First-principles data

crystal; system; theory; remark; result
the aqueous cleavage of the Mo-O bond of MoO2(OH)-OMoO2OH (a cluster model of MoO3) by H3PO4; 3 further explicit waters, etchant at 1 mol/L, a path on which the metal first binds the new group; PBE0-D3(BJ)/SMD//B3LYP-D4; "this method missed its lab check; the metal has fewer neighbors than in many solids, so may react far more easily than its film; the metal may hold too few waters; ωB97M-V's barriers on metals are below measured ones; forms with a further bridge, which can be much lower, were left out"; "overall free-energy barrier ΔG‡ (25 °C, largest climb from the reactants or any earlier minimum) 36.0 kJ/mol; log₁₀(k_TST/s⁻¹) per bond (25 °C, [etchant] = 1 M) 6.5"
aqueous oxidation of the Si-B bond of SiF3-BH3⁻ (a cluster model of boron-doped silicon) by peracetic acid; reactants plus 3 explicit H2O, etchant conc. 1 M, multistep oxidative route; ωB97M-V/SMD//B3LYP-D4; this method missed its lab check; "overall free-energy barrier ΔG‡ (25 °C, largest climb from the reactants or any earlier minimum) 116.4 kJ/mol; log₁₀(k_TST/s⁻¹) per bond (25 °C, [etchant] = 1 M) -7.6; common logarithm of the per-bond second-order rate constant k2 in L mol⁻¹ s⁻¹ (Eyring theory, 25 °C, infinite dilution) -7.6"
oxidation of the Ge–Si bond in the SiGe cluster model GeH(SiH3)(OH)-SiH3 by HO2⁻ in water; reactants plus 3 explicit H2O, etchant conc. 1 M, multistep oxidative route; r²SCAN-D4/SMD//B3LYP-D4; "this method missed its lab check; ωB97M-V's barriers for Ge and SiGe are far above those from measured etch rates"; effective activation Gibbs energy at 25 °C (maximum rise above the lowest preceding minimum, reactants and off-path minima included) 21.8 kJ/mol
aqueous SiH(SiH3)(OH)-H + HF2⁻ reaction (Si-H cleavage, Si cluster model); extra explicit waters: 3, etchant: 1 M, mechanism: associative; ωB97M-V/C-PCM//B3LYP-D4; this method missed its lab check; "overall free-energy barrier ΔG‡ (25 °C, largest climb from the reactants or any earlier minimum) 57.8 kJ/mol; log₁₀(k_TST/s⁻¹) per bond (25 °C, [etchant] = 1 M) 2.7"
Si–O bond cleavage in Si(OSiH3)(OH)2-OH (a cluster model of SiO2) by H3PO4 together with H3O⁺ in aqueous solution; 3 extra explicit H2O, [preassociated etchant] = 1 M, associative alternative to the lowest-energy path found; PBE0-D3(BJ)/SMD//B3LYP-D4; this method missed its lab check; overall free-energy barrier ΔG‡ (25 °C, largest climb from the reactants or any earlier minimum) 67.8 kJ/mol
aqueous-phase scission of the yttrium–oxygen bond in Y(OH)2(H2O)-OY(OH)2(H2O) (a molecular model for Y2O3) by the F⁻ ion; 3 additional explicit water molecules, 1 M etchant, pathway in which the metal first binds the incoming group; ωB97M-V/SMD//B3LYP-D4; "this method missed its lab check; rough, as its top isn't a saddle; the metal has fewer neighbors than in many solids, so may react far more easily than its film; the metal may hold too few waters; ωB97M-V's barriers on metals are below measured ones; forms with a further bridge, which can be much lower, were left out"; "overall free-energy barrier ΔG‡ (25 °C, largest climb from the reactants or any earlier minimum) 29.2 kJ/mol; log₁₀(k_TST/s⁻¹) per bond (25 °C, [etchant] = 1 M) 7.7"
aqueous cleavage of the Si-O bond of Si((CH2)3NH2)(OH)2-OSiH3 (a cluster model of a low-k film or a silane's monolayer) by water (helped by H3PO4); extra explicit waters: 3, etchant: 1 M, mechanism: associative; LC-ωPBE-D3(BJ)/SMD//B3LYP-D4; this method missed its lab check; "overall free-energy barrier ΔG‡ (25 °C, largest climb from the reactants or any earlier minimum) 64.5 kJ/mol; log₁₀(k_TST/s⁻¹) per bond (25 °C, [etchant] = 1 M) 1.5"
the aqueous cleavage of the Si-Si bond of SiH(OSiH3)(SiH3)-SiH3 (a cluster model of silicon's native oxide) by water (helped by H3PO4); 3 further explicit waters, etchant at 1 mol/L, an alternative to the lowest path found, associative path; LC-ωPBE-D3(BJ)/SMD//B3LYP-D4; this method missed its lab check; overall free-energy barrier ΔG‡ (25 °C, largest climb from the reactants or any earlier minimum) 140.3 kJ/mol
ClO⁻ oxidation of the Si–H bond in Si(OSiH3)(SiH3)2-H in water (cluster model of native oxide on Si); reactants plus 3 explicit H2O, etchant conc. 1 M, multistep oxidative route; PBE0-D3(BJ)/SMD//B3LYP-D4; "this method missed its lab check; only the oxidant's O transfer was searched, and its Cl transfer may be much faster"; "overall free-energy barrier ΔG‡ (25 °C, largest climb from the reactants or any earlier minimum) 55.9 kJ/mol; log₁₀(k_TST/s⁻¹) per bond (25 °C, [etchant] = 1 M) 3.0"
scission of the Si-N bond of Si(NH2)2(OH)-NHSiH3 (a Si3N4 model cluster) by HF2⁻ in aqueous solution; extra explicit waters: 2, etchant: 1 M, mechanism: associative; ωB97M-V/SMD//B3LYP-D4; "this method missed its lab check; probably overstates the barrier, as another protonated group would leave first; ωB97M-V's Si-N barriers are far below those from measured etch rates"; "overall free-energy barrier ΔG‡ (25 °C, largest climb from the reactants or any earlier minimum) 70.3 kJ/mol; log₁₀(k_TST/s⁻¹) per bond (25 °C, [etchant] = 1 M) 0.5"
Si–Si bond scission by HF2⁻ in water for the silicon model cluster Si(OH)3–Si(SiH3)3; extra explicit waters: 3, etchant: 1 M, mechanism: associative; ωB97M-V/C-PCM//B3LYP-D4; this method missed its lab check; "overall free-energy barrier ΔG‡ (25 °C, largest climb from the reactants or any earlier minimum) 49.0 kJ/mol; log₁₀(k_TST/s⁻¹) per bond (25 °C, [etchant] = 1 M) 4.2"
H2O2-induced oxidation in water of the In–As linkage in an In(OH)2(H2O)–AsH2 cluster representing InAs; reactants plus 4 explicit H2O, etchant conc. 1 M, multistep oxidative route; PBE0-D3(BJ)/SMD//B3LYP-D4; "this method missed its lab check; B3LYP-D4 and ωB97M-V disagree, so the saddle may be misplaced; the metal has fewer neighbors than in many solids, so may react far more easily than its film; the metal may hold too few waters; ωB97M-V's barriers on metals are below measured ones"; "overall free-energy barrier ΔG‡ (25 °C, largest climb from the reactants or any earlier minimum) 103.5 kJ/mol; log₁₀(k_TST/s⁻¹) per bond (25 °C, [etchant] = 1 M) -5.3"